First-principles data

Q: What does TASK give for V_O near the interface of orthorhombic HfO₂ with its (100) face on amorphous SiO₂ (depth into orthorhombic HfO₂ from interface 1: 0.7 Å) (remark: one site in one model; the defect moves or rebonds away from this site; the same calculation in HSE06 missed its lab check)?
A: The Fermi energy, from the orthorhombic HfO₂ VBM, at which charge states +2 and 0 are equally stable is 5.06 eV.

Task: estimate the r²SCAN result for interstitial H near the orthorhombic HfO₂(100)/amorphous Al₂O₃ interface (within amorphous Al₂O₃, 3.5 Å off interface 1, attached to 1 O in charge state q = +1, to 2 Al in charge state q = -1) (remark: one site in one model; its depth differs with its charge; the same calculation in HSE06 missed its lab check).
Answer: Fermi energy, from the orthorhombic HfO₂ VBM, at which charge states +1 and -1 are equally stable 3.26 eV